Calculated properties

Formula; Space group; System; Theory; Remark; Result
AgAtIn₂Po₃; P1; aluminum substituting for indium (next to 4 Po), 1-in-8 replacement; r2SCAN; doubtful: it includes the strain energy of another functional's geometry; substitution energy E_sub -0.02 eV
ordered ZnSe₀.₇₅Te₀.₂₅; Amm2; -; HSE06; -; "computed widest band gap in the vicinity of the Fermi level 1.726 eV; computed E_LUMO − E_HOMO 1.726 eV"
VZn7; Fm-3m; Cr substituting for V, 1 in 4; r2SCAN; doubtful; "unit-cell parameter a 7.686 Å; ⟨dNN⟩ (dopant site, 12-fold coordination) 2.714 Å"
V3Cr2Ru; P4/mmm; (101) surface, 11.0 Å film; r2SCAN; -; workfunction 3.87 eV
AsB₄P₂Sb; R3m; -; PBEsol; -; min. optical phonon freq. at Γ (imag. as negative) 95.47 cm^-1
N₃NbTiW; P6̄; neutral antisite tungsten on the titanium sublattice, 36-atom supercell; BEEF-vdW; -; electronic density of states near the Fermi level (within about 0.4 eV) 0.157 states/eV per atom
Pd₂Si₂Zr; I4/mmm; neutral vacancy on the silicon sublattice, 25-site supercell, all Δμ = 0 relative to the elemental phases; AM05; doubtful: it includes the strain energy of another functional's geometry; E_form 2.52 eV
Ag₅AuY₆; P2/m; mercury substituting for gold, 1-in-4 replacement; r2SCAN; -; electronic density of states near the Fermi level (within about 0.4 eV) 0.652 states/eV per atom